According to DFT (r2SCAN), Cd1 I2 Te1 Zn1 in Imm2 has a net spin moment of 0.0 μB per atom.
At the r²SCAN+rVV10 level, wurtzite AlSb in P63mc shows a net spin moment of 0.0 μB per atom.